{"compound": "bare Ti(0001)", "system": "surface Ti atom (bonded to 9 Ti, and to C of the adsorbate; level with the adsorbate-free surface's top heavy atom) beside reacted SiMe3(NMe2) (split into C5H14NSi (on Ti) and H (on Ti)), coverage 0.84 per nm²", "method": "RPBE ΔSCF on r2SCAN+rVV10 geometries", "remark": "its lab check passed, but had no case like this; other products may be lower", "EB(Ti 2p3/2) (EF = 0, calibrated to one experimental line) [eV]": 453.69, "Ti 2p3/2 relative binding energy (substrate line set to zero) [eV]": -0.05}
{"compound": "wurtzite AlN", "space_group": "P63mc", "system": "Li on Al's site next to O on N's site, charge +1, spin 1, about Cs symmetry, nucleus: Al with 4 N at 1.87 to 1.89 Å, 1.89 Å from the atom with the most spin, mean of 2 alike, the lower in isotropic coupling's size of 2 such", "method": "r2SCAN on HSE06 geometries", "²⁷Al nuclear quadrupole coupling constant (NQCC) [MHz]": 3.26, "net spin within the atom's Voronoi cell [electrons]": -0.003}
{"compound": "H interstitial near the Al₂O₃/In₀.₅Ga₀.₅As(110) interface", "system": "0.3 Å into the amorphous Al2O3 from interface 2, the lower (110) face of In0.5Ga0.5As against Al2O3, bonded to 1 As at charge +1, bonded to 1 As at charge -1", "method": "TASK", "remark": "one site in one model; one charge is only metastable; includes a wider rearrangement of the stack; the same calculation in HSE06 missed its lab check", "E(0/-1) − EV, with EV of In₀.₅Ga₀.₅As [eV]": 1.15}
{"compound": "ZrF₃-OSi(OH)₃ (cluster model of zirconium silicate) undergoing acid hydrolysis of its Zr-O bond by H₃O⁺ in water", "system": "3 further explicit waters, etchant at 1 mol/L, hydrolysis", "method": "LC-ωPBE-D3(BJ)/SMD//B3LYP-D4", "remark": "this method missed its lab check; the change with temperature is unreliable; B3LYP-D4 and ωB97M-V disagree, so the saddle may be misplaced; the metal has fewer neighbors than in many solids, so may react far more easily than its film; the metal may hold too few waters; ωB97M-V's barriers on metals are below measured ones; forms with a further bridge, which can be much lower, were left out", "per-bond log10 TST rate (rate in s⁻¹) for 1 M etchant at T = 80 °C": 10.7, "per-bond log10 TST rate (rate in s⁻¹) for 1 M etchant at T = 160 °C": 11.2}
{"compound": "otherwise clean GaN(101̄0) surface", "system": "reaction SiH2Cl2(g) + NH2* → NH(SiH2Cl)* + HCl(g) (exchange with a surface group; the two bonds swap partners) at a surface Ga atom, a neighbouring N bears H, 1.32 nm² cell", "method": "ωB97M-V//r2SCAN+rVV10", "remark": "not checked against measurements; a barrierless path may exist; a lower path may exist", "barrier height with respect to an intermediate [eV]": 1.53, "transition state energy with respect to the isolated reactants [eV]": -0.68, "reverse reaction barrier measured from an intermediate [eV]": 1.17, "maximum uphill energy along the full pathway through desorption, from any state to any later one [eV]": 1.72}
{"compound": "2H-MoS2 (P63/mmc) with V on 3.12% of the Mo sites (5.8×10²⁰ cm⁻³)", "system": "bulk layered crystal, periodic array of neutral dopants, at the undoped r2SCAN+rVV10 lattice, no spin-orbit coupling", "method": "HSE06 on r2SCAN+rVV10 geometries", "remark": "not checked against measurements", "zone-folding-corrected Fermi velocity ratio vF(doped)/vF(undoped band)": 1.02, "unfolded-band spectral weight at kF [%]": 82, "fraction of the band's weight on vanadium at the Fermi surface [%]": 8.8, "replaced-atom character of the undoped band at the Fermi surface [%]": 2.1}
{"compound": "otherwise H-passivated Ge(001)-2×1 surface", "system": "reaction H* + Br* → HBr(g) (recombinative desorption) at neighbouring atoms of two dimers in one row (Ge-H and Sn-Br), 2.56 nm² cell", "method": "HSE06-D3(BJ)//r2SCAN+rVV10 with a ωB97M-V cluster correction", "remark": "not checked against measurements", "reaction energy with products at infinite separation [eV]": 2.47}
{"compound": "Si₀.₅Ge₀.₅(100) with all dimers as OH–Si–Ge–H, alternating in orientation along the row", "system": "N atom (in C8H25HfN4; bonded to 2 C and Hf; one of 3 alike) of reacted Hf(NMe2)4 (turned into C8H25HfN4 (with H from the slab, on O)), coverage 0.82 per nm²", "method": "PBEsol ΔSCF on r2SCAN+rVV10 geometries", "remark": "not checked against measurements; one random arrangement of the alloy; other products may be lower", "N 1s binding energy minus that of N bonded to 2 C and one Hf in Hf(NMe2)4 gas [eV]": -0.87}
{"compound": "aqueous cleavage of the Si-O bond of Si(CH₂SiH₃)(OH)₂-OSiH₃ (a cluster model of a low-k film or a silane's monolayer) by HF₂⁻", "system": "3 further explicit waters, etchant at 1 mol/L, associative path", "method": "r2SCAN-D4/SMD//B3LYP-D4", "remark": "this method missed its lab check; the change with temperature is unreliable", "per-bond log10 TST rate (rate in s⁻¹) for 1 M etchant at T = 80 °C": 3.6}
{"compound": "melt-quenched amorphous InGaZnO₄ (quench rate 3 K/ps)", "system": "Ga atom (bonded to 4 O; 1.83 Å from the defect) at an O vacancy with one H 4.4 Å away (charge +1; as H on metal; the missing O was bonded to 2 Ga and 1 Zn; the metals nearest to the vacant site are Ga at 1.8 Å, Ga at 2.0 Å, Zn at 2.7 Å, Zn at 2.9 Å and Zn at 3.2 Å)", "method": "r²SCAN", "remark": "such values missed their lab check; a learned potential made the glass", "⁷¹Ga quadrupole coupling C_Q (eQV_zz/h) [MHz]": 26.8, "quadrupolar asymmetry": 0.46}
{"compound": "decomposition of surface-bound H₂O to surface-bound OH and H on Rh(211) with 2.8 coadsorbed CH₂CHCH₂ per nm²", "system": "1.07 nm² cell", "method": "optB88-vdW//rev-vdW-DF2", "remark": "not checked against measurements", "ΔrE for separately adsorbed species [eV]": -0.22}
{"compound": "short-circuited CoSi₂(001)/Hf₀.₅Zr₀.₅O₂(001)/CoSi₂(001) capacitor with a ferroelectric Pca2_1 film and Si-terminated electrodes", "system": "8 cation planes thick, ordered alloy, fluorite-type CoSi2 strained to fit the film, abrupt single-domain model, polarization counted from cubic fluorite, with 1/2 O removed for each outermost cation at its top interface, polarized away from the top interface", "method": "PBEsol with a finer k-mesh on r2SCAN+rVV10 geometries", "remark": "the same calculation in HSE06 missed its lab check; the electrode is strained by up to 5.1%", "electron injection barrier at the electrode from which the polarization points away [eV]": 1.49, "EC − EF at the interface that the polarisation points towards [eV]": 1.38, "hole SBH at the interface on the tail side of the polarization vector [eV]": 2.55, "hole barrier height for polarization directed toward the interface [eV]": 2.65}
{"compound": "H interstitial near the Al₂O₃/4H-SiC(0001) interface", "system": "2.4 Å into the amorphous Al2O3 from interface 2, the C face, (000-1), of 4H-SiC against Al2O3, bonded to 1 O at charge +1, bonded to 2 Al at charge -1", "method": "HISS", "remark": "one site in one model; its depth differs with its charge; the same calculation in HSE06 missed its lab check", "+1/-1 trap level above the valence band edge of 4H-SiC [eV]": 2.16}
{"compound": "α-cristobalite SiO₂(101) at a single-silanol coverage of 4.9 groups/nm²", "system": "etch step (*CH2)Si(CH3)3 + HF(g) → *CH3 + SiF(CH3)3(g) (HF breaking the last Si-C back bond), 1.63 nm² cell", "method": "transition-state theory on HSE06-D3(BJ)//r2SCAN+rVV10", "remark": "r2SCAN+rVV10 missed its lab check on barriers", "log base 10 of the number of barrier crossings per second per open site from the gas at 25 °C and 1 Torr": -14.1, "log base 10 of the number of barrier crossings per second per open site from the gas at 250 °C and 1 Torr": -7.2, "log base 10 of the number of barrier crossings per second per open site from the gas at 600 °C and 1 Torr": -3.5, "base-10 logarithm of the first-order rate constant in s⁻¹ for reaction of the adsorbed reactant at 25 °C": -13.1, "base-10 logarithm of the first-order rate constant in s⁻¹ for reaction of the adsorbed reactant at 250 °C": -2.1, "base-10 logarithm of the first-order rate constant in s⁻¹ for reaction of the adsorbed reactant at 600 °C": 3.7}
{"compound": "gaseous CHF2CF2", "system": "name: 1,1,2,2-tetrafluoroethyl radical", "method": "G0W0@ωB97X-D3(BJ)//ωB97X-D3(BJ)", "remark": "not checked against measurements", "electron binding energy of occupied level 1, numbered downward from the highest with degenerate levels taken together [eV]": 10.4, "electron binding energy of occupied level 2, numbered downward from the highest with degenerate levels taken together [eV]": 14.1, "electron binding energy of occupied level 3, numbered downward from the highest with degenerate levels taken together [eV]": 15.7, "electron binding energy of occupied level 4, numbered downward from the highest with degenerate levels taken together [eV]": 15.7, "electron binding energy of occupied level 5, numbered downward from the highest with degenerate levels taken together [eV]": 16.4, "electron binding energy of occupied level 6, numbered downward from the highest with degenerate levels taken together [eV]": 17.3}
{"compound": "pristine Cu₂O (111) facet", "system": "O atom (bonded to H and C; donating an H bond to O) of intact adsorbed hexafluoroacetylacetone (enol), coverage 0.81 per nm²", "method": "r2SCAN+rVV10", "remark": "another termination may be more stable; the surface is metastable, as it has a lower form; includes a rearrangement of the slab; at best metastable, as a reacted form is lower", "r(O-H) [Å]": 1.00, "r(O-C) [Å]": 1.37, "H···O distance of the donated hydrogen bond [Å]": 1.61, "perpendicular height above the outermost heavy atom of the adsorbate-free substrate [Å]": 1.6}
{"compound": "Sn_Ga with added F near the a-HfO₂/a-InGaZnO₄ interface", "system": "6.2 Å into the amorphous InGaZnO4 from interface 1", "method": "r²SCAN", "remark": "one site in one model; not checked against measurements", "F binding energy with EF at the valence band edge of a-InGaZnO₄ (free-atom reference, positive = bound) [eV]": 2.08, "energy released on binding a free F atom, with the Fermi level at mid-gap of amorphous InGaZnO₄ [eV]": 2.83, "detachment energy of fluorine as a free atom when the Fermi level lies at the conduction band edge of amorphous InGaZnO₄ [eV]": 3.59}
{"compound": "sapphire (aluminum(III) oxide)", "system": "tungsten interstitial defect (Wᵢ), net spin 1 μB at charge +5 and 0 μB at charge +4", "method": "HSE06", "remark": "one charge is never the lowest (negative U); the same atoms are lower as another defect; it has rearranged away from the named sites; a lower electronic state was found; an unsure charge correction; one vibration describes it poorly; such values missed their lab check", "Huang–Rhys S of the final charge state +5 after a vertical transition at the geometry of charge state +4": 41, "effective mode energy in charge state +5, one-dimensional +5/+4 configuration coordinate [meV]": 41, "Huang–Rhys S of the final charge state +4 after a vertical transition at the geometry of charge state +5": 32, "effective mode energy in charge state +4, one-dimensional +5/+4 configuration coordinate [meV]": 47, "emission FWHM at 0 K for electron capture in charge state +5 [eV]": 0.53, "PL band width W(0 K) for hole capture by the +4 state [eV]": 0.60}
{"compound": "amorphous oxide with a metal composition of In:Ga:Zn = 2:1:2", "system": "In atom (bonded to 5 O; 3.96 Å from the defect) at an O vacancy (charge 0; the missing O was bonded to 1 Ga and 3 Zn; nearest metals Zn at 1.2 Å, Ga at 1.9 Å, Zn at 2.3 Å, Zn at 2.6 Å and Zn at 3.6 Å)", "method": "r²SCAN", "remark": "such values missed their lab check, which had only other elements; a learned potential made the glass", "QCC C_Q for In-115 [MHz]": -293, "quadrupolar asymmetry": 0.42}
{"compound": "monoclinic (P21/c) ZrO2 with La on 9.38% of the cation sites and V on 9.38% of the cation sites", "system": "stress-free, one quasi-random Zr26La3V3O64 cell", "method": "HSE06", "remark": "not checked against measurements", "calculated Eg (counting any defect levels) [eV]": 3.80}
{"compound": "amorphous In-Ga oxide (In:Ga = 2:1)", "system": "O atom (bonded to 4 In; 3.58 Å from the defect) at an O vacancy (charge 0; the missing O was bonded to 2 In and 1 Ga; nearest metals In at 1.7 Å, Ga at 1.9 Å, In at 2.4 Å, In at 3.4 Å and In at 3.4 Å)", "method": "r²SCAN", "remark": "not checked against measurements; a learned potential made the glass; it may ionize in a larger cell; with the core hole its sign may differ", "initial-state O 1s core-level shift (CLS) from the mean O binding energy in the defect-free film [eV]": 0.27, "initial-state contribution to the O 1s binding energy shift, referenced to the same atom with no defect present [eV]": -0.19}
{"compound": "splitting of surface-bound CCHCHCHCHC into 2 surface-bound CHCHC fragments on silicon-terminated Mo₅Si₃(110)", "method": "r2SCAN+rVV10//rev-vdW-DF2", "remark": "the same calculation in rev-vdW-DF2 missed its lab check", "activation barrier relative to the adsorbed reactant [eV]": 1.74}
{"compound": "amorphous oxide with a metal composition of In:Ga:Zn = 4:1:1", "system": "Zn atom (bonded to 5 O; to 4 O without the defect; 3.35 Å from the defect) at interstitial H (charge -1; as a hydroxyl; nearest metals Zn at 2.4 Å, In at 2.7 Å, In at 3.1 Å, Ga at 3.1 Å and Ga at 3.2 Å)", "method": "HSE06 on r2SCAN geometries", "remark": "such values missed their lab check; a learned potential made the glass; it may ionize in a larger cell; metals trap two of the electrons, and in HSE06 such forms are almost never as stable as charge +1; includes a lasting rearrangement of the glass", "⁶⁷Zn quadrupole coupling constant (C_Q) [MHz]": 16.1}
{"compound": "RhAl", "space_group": "Pm-3m", "system": "Bi replacing Al", "method": "r²SCAN", "net Bader charge of bismuth [e]": 0.44, "Bi magnetic moment [μB]": 0, "relaxation volume ΔV_rel [Å3]": 13.3, "minimum Bi-Rh distance [Å]": 2.66, "minimum Bi-Al distance [Å]": 3.06}